Computed values

chalcopyrite GaCuS2 by r2SCAN+D4 → isotropic shear modulus 39.5 GPa, isotropic Young's modulus 103 GPa, isotropic Poisson's ratio 0.307, elastic constant C11 121 GPa, elastic constant C12 71.9 GPa, elastic constant C13 73.5 GPa